formula, space group, system, method, remark, result
monoclinic HfO2, P21/c, "Zr on Hf's site next to interstitial O, charge +1, spin 1/2, about C1 symmetry, nucleus: O with 1 O at 1.37 Å, 1 Zr at 2.18 Å and 2 Hf at 2.58 to 2.78 Å, part of the defect and with the most spin", DD-PBE0 on HSE06 geometries, "this charge is never the stable one; the sign means little, as η is near 1", quadrupole coupling eQVzz/h of ¹⁷O 14.4 MHz
monoclinic ZrO2, P21/c, "Ge on Zr's site next to Ti on Zr's site, charge +1, spin 1/2, about C1 symmetry, nucleus: O with 1 Ti at 1.91 Å and 2 Zr at 2.11 to 2.14 Å, 2.57 Å from the atom with the most spin", r2SCAN on HSE06 geometries, "a lower, rearranged state exists", quadrupole coupling eQVzz/h of ¹⁷O -1.42 MHz; net spin on the atom (in its Voronoi cell) 0.020 electrons
monoclinic gallium sesquioxide, -, "Zn_Ga-V_O, charge 0, spin 1/2, on the O site with 3 Ga at a mean 1.91 Å and the Ga site with 6 O at a mean 2.00 Å, about C1 symmetry, nucleus: O with 3 Ga at 1.88 to 2.03 Å and 1 Zn at 2.16 Å, 4.27 Å from the atom with the most spin", r2SCAN on HSE06 geometries, this charge is never the stable one, quadrupole coupling eQVzz/h of ¹⁷O -3.17 MHz; net spin on the atom (in its Voronoi cell) 0.014 electrons
α-Al2O3, R-3c, "Ga on Al's site next to a vacancy of O, charge +1, spin 1/2, about C1 symmetry, nucleus: O with 4 Al at 1.88 to 1.96 Å, 3.13 Å from the atom with the most spin", r2SCAN on HSE06 geometries, this charge is never the stable one, quadrupole coupling eQVzz/h of ¹⁷O 2.63 MHz; net spin on the atom (in its Voronoi cell) 0.035 electrons
ordered Hf₀.₅Zr₀.₅O₂, #7, "Mg_Hf-Ta_Hf, polar orthorhombic phase, Hf and Zr in alternate (001) planes, charge -2, spin 1/2, about C1 symmetry, nucleus: O with 2 Zr at 2.11 to 2.18 Å, 1 Mg at 2.14 Å and 1 Ta at 2.19 Å, 2.19 Å from the atom with the most spin", r2SCAN on HSE06 geometries, -, quadrupole coupling eQVzz/h of ¹⁷O 0.99 MHz; net spin on the atom (in its Voronoi cell) 0.038 electrons
α-quartz SiO2, P3221, "Al on Si's site next to Hf on Si's site, charge 0, spin 1/2, about C1 symmetry, nucleus: O with 2 Si at 1.61 to 1.62 Å, 4.75 Å from the atom with the most spin", r2SCAN on HSE06 geometries, "HSE06, which gave the structure, may spread the hole too far", quadrupole coupling eQVzz/h of ¹⁷O -4.72 MHz; net spin on the atom (in its Voronoi cell) 0.038 electrons
rutile TiO2, P42/mnm, "Ir on Ti's site, charge +3, spin 1, about D2h symmetry, nucleus: O with 1 Ir at 1.88 Å and 2 Ti at 2.09 Å, 1.88 Å from the atom with the most spin, mean of 4 alike", r2SCAN on HSE06 geometries, the ground state is unsure, quadrupole coupling eQVzz/h of ¹⁷O -3.27 MHz; net spin on the atom (in its Voronoi cell) 0.230 electrons
zircon (ZrSiO₄), -, "V_O-V_O, charge -3, spin 1/2, about C1 symmetry, nucleus: O with 1 Si at 1.61 Å and 2 Zr at 2.18 to 2.42 Å, 3.73 Å from the atom with the most spin", DD-PBE0 on HSE06 geometries, "the sign means little, as η is near 1", quadrupole coupling eQVzz/h of ¹⁷O -2.59 MHz
hafnium(IV) silicate (HfSiO₄), #141, "Ni_Hf, charge -1, spin 3/2, about Cs symmetry, nucleus: O with 1 Si at 1.62 Å and 1 Hf at 2.09 Å, 2.35 Å from the atom with the most spin", r2SCAN on HSE06 geometries, -, quadrupole coupling eQVzz/h of ¹⁷O 3.51 MHz; net spin on the atom (in its Voronoi cell) 0.136 electrons
cubic yttrium sesquioxide, #206, "Zr_Y-Oᵢ, charge 0, spin 1/2, on the Y site with 6 O at a mean 2.28 Å, about C1 symmetry, nucleus: O with 1 O at 2.17 Å, 1 Zr at 2.20 Å and 3 Y at 2.27 to 2.48 Å, 2.17 Å from the atom with the most spin", r2SCAN on HSE06 geometries, this charge is never the stable one, quadrupole coupling eQVzz/h of ¹⁷O -4.88 MHz; net spin on the atom (in its Voronoi cell) 0.346 electrons
wurtzite zinc monoxide, #186, "Cr_Zn, charge +1, spin 3/2, about Cs symmetry, nucleus: O with 1 Cr at 1.88 Å and 3 Zn at 2.03 to 2.05 Å, 1.88 Å from the atom with the most spin", r2SCAN on HSE06 geometries, -, quadrupole coupling eQVzz/h of ¹⁷O -1.46 MHz; net spin on the atom (in its Voronoi cell) 0.041 electrons
rutile SnO2, P42/mnm, "Cr on Sn's site, charge +1, spin 1/2, about D2h symmetry, nucleus: O with 1 Cr at 1.89 Å and 2 Sn at 2.15 Å, 1.89 Å from the atom with the most spin, mean of 2 alike", r2SCAN on HSE06 geometries, the ground state is unsure, quadrupole coupling eQVzz/h of ¹⁷O 4.44 MHz; net spin on the atom (in its Voronoi cell) -0.052 electrons